First-principles data

crystal & space group & system & functional & result \\
\hline
Zn6Te5S & I222 & - & r2SCAN & calculated density 5.996 g cm⁻³; mean NN distance 2.572 Å; unit-cell parameter a 4.263 Å; length of lattice vector b 7.243 Å; lattice parameter c 19.06 Å; average distance from the S site to its 4 nearest neighbors 2.439 Å \\
trigonal CdGeTeO$_6$ & P$\bar{3}$1m, #162 & - & r2SCAN & calculated density 5.946 g cm⁻³; mean NN distance 1.955 Å; unit-cell parameter a 5.173 Å; lattice parameter c 9.849 Å \\
trigonal V$_2$W$_4$C$_3$N$_3$ & P3m1, #156 & - & r2SCAN & calculated density 12.85 g cm⁻³; mean NN distance 2.140 Å; unit-cell parameter a 2.864 Å; lattice parameter c 16.66 Å; average distance from the V site to its 6 nearest neighbors 2.142 Å \\
HfAgF6 & P4/mmm & P4/mmm order with 67% unlike pairs & PBEsol & calculated density 4.525 g cm⁻³; mean NN distance 1.990 Å \\
monoclinic ScBi$_3$V$_2$O$_9$ & C2/m, #12 & - & PBEsol & calculated density 8.160 g cm⁻³; mean NN distance 1.991 Å; unit-cell parameter a 16.84 Å; length of lattice vector b 5.473 Å; lattice parameter c 4.065 Å; β angle of the conventional unit cell 94.41 degrees \\
orthorhombic MoPt$_2$Co & Cmcm, #63 & - & PBEsol & calculated density 16.41 g cm⁻³; mean NN distance 2.631 Å; unit-cell parameter a 5.338 Å; length of lattice vector b 9.444 Å; lattice parameter c 4.375 Å; average distance from the Pt site to its 12 nearest neighbors 2.701 Å \\
HfIrFeB2 & I-4m2 & - & r2SCAN & calculated density 13.23 g cm⁻³; mean NN distance 2.182 Å; unit-cell parameter a 3.605 Å; lattice parameter c 8.653 Å; average distance from the Hf site to its 16 nearest neighbors 2.770 Å \\
cubic CoNi$_5$S$_8$ & F$\bar{4}$3m, #216 & +0.8% uniaxial strain along [110] & r2SCAN & calculated density 4.927 g cm⁻³; mean NN distance 2.178 Å; shortest S nearest-neighbour distance 2.127 Å; d$_{max}$ from S to its first coordination shell 2.284 Å; average transverse strain -0.244 % \\